| compound | symmetry | system | theory | isotropic part of the surface stress tensor (positive for tension) [N/m] |
|---|---|---|---|---|
| Ag2VO(P2O7) | P21/c | (011) surface, ending in half a plane of O over half a plane of O and Ag2O | r2SCAN+U | 0.3 |